| Formula | System | Method | Result |
|---|---|---|---|
| gas-phase silyl-transfer TS leading from the reactants MoBr4 and SiH2Cl2 to the products Mo(SiHCl2)Br3 and HBr | along the triplet reaction coordinate | ωB97X-V | imag. freq. (abs. value) 642 cm^-1; r(Mo–H) for the extra bond linking the two reactants 1.86 Å; Mayer bond order (MBO) of the additional Mo–H bond linking the reactants 0.29; Hirshfeld charge of the first reactant fragment -0.05 e; summed atomic spin populations Σρ_spin of the reactant 1 fragment 1.99 |
| the transition state of the gas-phase protolysis Ir(cod)Cp + HI → Ir(cod)I + CpH | singlet path; cod: 1,5-cyclooctadiene | ωB97X-D3(BJ) | imag. freq. (abs. value) 209 cm^-1; Hirshfeld charge of the first reactant fragment 0.59 e |
| the transition state of the gas-phase abstraction Rh(acac)3 + CH3 → Rh(CH3C(O)CHC(CH2)O)(acac)2 + CH4 | doublet path; acac: acetylacetonate | ωB97X-D3(BJ) | imag. freq. (abs. value) 1704 cm^-1; Hirshfeld charge of the first reactant fragment -0.01 e; summed atomic spin populations Σρ_spin of the reactant 1 fragment 0.47 |
| transition state of the gas-phase reaction MoCp2 + cyclo[NHSiH2NHSiH2] → MoH(cyclo[NSiH2NHSiH2])Cp2 | triplet path; second reactant: a molecular model of a silazane ring of two Si; surface modeled: silicon nitride | ωB97X-D3(BJ) | imag. freq. (abs. value) 1254 cm^-1; Hirshfeld charge of the first reactant fragment 0.18 e; summed atomic spin populations Σρ_spin of the reactant 1 fragment 1.86 |
| saddle point for cleavage of the Al-N bond of the Al(OH)2(H2O)-NHAl(OH)2(H2O) model cluster of AlN by H2O, in aqueous solution | 3 further explicit waters, in pure water, hydrolysis; at this point: Al-N breaks | B3LYP-D4/C-PCM | unsigned wavenumber of the imaginary mode 119 cm^-1 |
| transition state of the gas-phase protolysis Pt(CH3)2(NH2)Cp + NH3 → Pt(CH3)(NH2)2Cp + CH4 | on the singlet surface | ωB97X-D3(BJ) | imag. freq. (abs. value) 1402 cm^-1; r(Pt–H) for the extra bond linking the two reactants 1.91 Å; Mayer bond order (MBO) of the additional Pt–H bond linking the reactants 0.13; Hirshfeld charge of the first reactant fragment 0.07 e |